First-principles data

r2SCAN gives Pb3CdSn2Te6 in Pm an electronic density of states near the Fermi level (within about 0.4 eV) of 0.072 states/eV per atom.
r2SCAN+SOC gives the (101) facet of Ca3W2N6 in I4/mmm (7.6 Å thick layer) an ionization potential (IP) of 4.40 eV.
HSE06 predicts that CaMgF4 in C2/c has a calculated Eg^dir of 9.269 eV.
TASK gives Bi_{Sn} in SnGe2Si9 in Cm (substituted fraction x = 1/4) a calculated largest eigenvalue gap in the neighborhood of the Fermi level of 0.705 eV and a calculated electronic gap between occupied and empty levels of 0.000 eV.
r2SCAN gives the (11-20) surface of BaPdGe2 in R-3m (6.4 Å film) a calculated band-gap energy of 0.00 eV.
r2SCAN gives Pd_{Sc} in wolframite-type ScTaO4 (substituted fraction x = 1/4) a calculated largest eigenvalue gap in the neighborhood of the Fermi level of 1.591 eV and a calculated electronic gap between occupied and empty levels of 0.222 eV.
r2SCAN+D3(BJ)-ATM+SOC gives neutral V_{Au} (site 3 of 3) in Ba3Au4 in R-3 (in the gold-rich limit, using a cell of 28 atoms) (remark: doubtful: it includes the strain energy of another functional's geometry) a formation energy E_f of 1.04 eV.
MACE-MPA-0 (machine-learned potential) gives Co2Fe in I4/mcm an enthalpy of formation of 0.28 eV/atom.